Simulation summary

When a (101̄0)-oriented slab of AgHf₆Sb₂ (~13 Å thick, indexed on the ordered crystal's axes, outermost Hf replaced by Sc) is calculated with PBEsol, the work function is 3.65 eV.
We ran rev-vdW-DF2 on the (1 1 0) surface of CuPd₂Ta [P4/mmm] (8.0 Å thin film) and found that its work function is 4.76 eV.
When the (110) surface of La2RhSn4 [Amm2] (6.5 Å film) is calculated with r2SCAN+rVV10, the work function is 3.80 eV.
We ran PBEsol on the (0 0 1) surface of Zn₂AuPd₈ [C2/m] (11.8 Å thin film) and found that its work function is 4.75 eV.
We ran PBEsol on the (100) surface of Ti3MoN2 [C2/m] (12.7 Å film) and found that its work function is 3.45 eV.
When the (010) surface of FeTi2Si2 [C2/m] (5.6 Å film) is calculated with PBEsol, the work function is 4.41 eV.
When the (0 1 0) surface of CrMo [Cmmm] (6.4 Å thin film) is calculated with TASK (remark: doubtful), the work function is 4.22 eV.
We ran WC on the (1 0 0) surface of GaRhLa [P4/nmm] (8.6 Å thin film) and found that its work function is 2.94 eV.
We ran PBEsol on the (10-11) surface of AlB2-type VB2 [P6/mmm] (15.6 Å film) and found that its work function is 4.81 eV. In experiments on VB2 (P6/mmm), the work function is 3.95 eV (Richardson work function, thermionic emission).
When the (1 0 0) surface of AlZnBaSi₂ [I4̄m2] (8.9 Å thin film) is calculated with r2SCAN, the work function is 3.41 eV.
We ran HSEsol+SOC on a (110) film of Sc3BC3 (about 12 Å thick (on the ordered crystal's own axes), with Mg for the outermost Sc) and found that its work function is 4.63 eV.
We ran r2SCAN+D3(BJ)-ATM on the (101̄0) surface of Ti₆N₂O [P3̄1m] (17.8 Å thin film) and found that its work function is 3.13 eV.
When the (1 1 0) surface of Cu₃ScY₂ [P4/mmm] (9.5 Å thin film) is calculated with PBEsol, the work function is 3.33 eV.
We ran HLE17 on the (0 1 0) surface of CaAs₂ [P2₁/m] (3.8 Å thin film) and found that its work function is 4.90 eV.
We ran WC on the (100) surface of ZrTi2Nb6 [C2/m] (9.6 Å film) and found that its work function is 3.13 eV.
When the (112̄0) surface of Al₂Ni₃PdHf₂ [P3m1] (8.2 Å thin film) is calculated with HSE06, the work function is 4.38 eV.
When the (1 0 1) surface of ditungsten boride [I4/mcm] (7.2 Å thin film) is calculated with AM05, the work function is 4.01 eV.
We ran PBEsol on the (0 0 1) surface of orthorhombic yttrium orthoferrite (10.3 Å thin film) and found that its work function is 4.13 eV.
We ran r2SCAN on the (1 0 0) surface of CrMn₂CGe [I4/mcm] (5.2 Å thin film) (remark: doubtful) and found that its work function is 4.06 eV.
When the (001) surface of ScGe2 [Cmcm] (5.7 Å film) is calculated with HISS, the work function is 3.91 eV.
We ran r2SCAN on the (1 0 0) surface of IrRu₃ [Imm2] (8.1 Å thin film) and found that its work function is 4.55 eV.
We ran PBEsol on neutral v_S (site 3 of 6) in a sheet of Sn₃TaS₆Se₂ (36 atoms/cell) and found that its work function is 5.02 eV.
We ran PBEsol on the (101) surface of Ni3InAl2 [P4/mmm] (11.1 Å film) and found that its work function is 4.29 eV.
We ran PBEsol on a (110)-oriented slab of AlRu₂Mo (around 8 Å in thickness) and found that its work function is 4.85 eV.